Calculated properties

With r2SCAN meta-GGA, we obtain for LiBC (space group P-6m2, #187) a density of 2.15 g/cm³, a cohesive energy of 5.56 eV/atom and a states at Fermi level of 0.04 per eV per atom.
With GGA-PBE, we obtain for Al6Pd9Sc2La2 (space group R-3m, #166) a density of 7.35 g/cm³, a cohesive energy of 4.55 eV/atom and a states at Fermi level of 0.50 per eV per atom.
Calculations on Pt3Cu2O8 (space group C2/m, #12) with r2SCAN meta-GGA yield a density of 9.48 g/cm³, an energy above competing phases of 82 meV/atom, a cohesive energy of 4.24 eV/atom and a states at Fermi level of 0.34 per eV per atom.
Calculations on V7O8 (space group I-42m, #121) with r2SCAN+U yield a density of 5.23 g/cm³, an energy above competing phases of 20 meV/atom and a states at Fermi level of 0.40 per eV per atom.
Calculations on RhLaP (space group P63/mmc, #194) with GGA-PBEsol yield a density of 7.56 g/cm³ and a states at Fermi level of 0.90 per eV per atom.
Calculations on SnMn3Rb2As4 (space group C222, #21) with r2SCAN+rVV10 yield a density of 4.87 g/cm³, an energy above competing phases of -14 meV/atom and a cohesive energy of 3.32 eV/atom.
Calculations on Pb2InLi (space group P2/m, #10) with r2SCAN meta-GGA yield a density of 8.30 g/cm³, a cohesive energy of 2.53 eV/atom and a states at Fermi level of 0.36 per eV per atom.
With r2SCAN+rVV10, we obtain for Pb3IrRb (space group P63/mmc, #194) a density of 10.10 g/cm³, an energy above competing phases of 120 meV/atom, a cohesive energy of 3.59 eV/atom and a states at Fermi level of 0.22 per eV per atom.
With r2SCAN meta-GGA, we obtain for RhDyGe2 (space group Immm, #71) a density of 9.11 g/cm³, an energy above competing phases of -15 meV/atom and a states at Fermi level of 0.25 per eV per atom.
With r2SCAN meta-GGA, we obtain for CrCuBaS3 (space group Cmcm, #63) a density of 4.82 g/cm³, an energy above competing phases of 18 meV/atom and a cohesive energy of 4.36 eV/atom.
Calculations on ThSbS (space group Pnma, #62) with r2SCAN meta-GGA yield a density of 8.17 g/cm³, an energy above competing phases of 126 meV/atom, a cohesive energy of 5.31 eV/atom and a states at Fermi level of 0.41 per eV per atom.
With GGA-PBE, we obtain for Au3Tm (space group P63/mmc, #194) a density of 15.94 g/cm³, an energy above competing phases of 42 meV/atom and a states at Fermi level of 0.39 per eV per atom.
With r2SCAN meta-GGA, we obtain for MoSBr (space group F-43m, #216) a density of 5.48 g/cm³, an energy above competing phases of -24 meV/atom and a cohesive energy of 4.23 eV/atom.
With GGA-PBE, we obtain for Li2S (space group Pnma, #62) a density of 1.76 g/cm³, an energy above competing phases of 56 meV/atom and a cohesive energy of 3.39 eV/atom. In experiments on Li2S (Fm-3m), the cohesive energy is 247.9 kcal/mol (experimental atomization energy per formula unit). In experiments on Li2S (fluorite, Fm-3m), the density is 1.63 g/cm³ (X-ray).
Calculations on VCs4P2F2 (space group I4/mmm, #139) with r2SCAN meta-GGA yield a density of 3.48 g/cm³, an energy above competing phases of 41 meV/atom, a cohesive energy of 3.38 eV/atom and a states at Fermi level of 0.02 per eV per atom.
With r2SCAN meta-GGA, we obtain for AlPd2Lu (space group Fm-3m, #225) a density of 10.06 g/cm³, a cohesive energy of 4.95 eV/atom and a states at Fermi level of 0.44 per eV per atom.